DFT results

Compound & Space group & Case & Functional & Remark & Result \\
\hline
CrHfC2 & R-3m & - & LDA & doubtful: it includes the strain energy of another functional's geometry & formation energy -0.34 eV per atom \\
MgZnSi & P-6m2 & - & GGA-PBE & - & density of states within about 0.2 eV of the Fermi level 0.261 states/eV per atom \\
LaInBi & I41md & - & AM05 & - & density of states within about 0.2 eV of the Fermi level 0.533 states/eV per atom \\
TiN & P63/mmc & on the lattice of MoN & vdW-DF-cx & - & density of states at the Fermi level 0.880 states/eV per atom; largest spin moment on one atom 0.000 μB \\
MgCdNi4O8 & F-43m & - & LDA & - & volume 10.0 Å³ per atom \\
BaSrTiZrO6 & F-43m & -2.4% biaxial strain in the (001) plane & r²SCAN & doubtful & hole mass (harmonic mean over directions) 1.198 m_e \\
Y6ScInN8 & R-3m & - & LDA (VWN) & - & theoretical band gap 0.34 eV \\
HfGe2Si3N8 & C2 & - & GGA-PBEsol & - & mean distance from the Hf site to its 4 nearest neighbours 2.004 Å \\
Ga3AlPSb3 & P3m1 & on the lattice of Ga3AlAsSb3 & GGA-PBE & - & density of states within about 0.2 eV of the Fermi level 0.062 states/eV per atom \\
Mg6As3Bi & R-3m & +0.75% biaxial strain in the (0001) plane & PET-OMat-S (machine-learned potential) & - & energy relative to the unstrained cell 0.470 meV/atom; mean in-plane stress, positive in tension 0.394 GPa \\
In3P2As & Cm & Cm order with 50% unlike pairs & HSE06@PBE & - & theoretical smallest direct gap 0.927 eV \\
cubic perovskite rubidium cadmium trifluoride & - & - & GGA-PBEsol & - & static dielectric constant 17.0 \\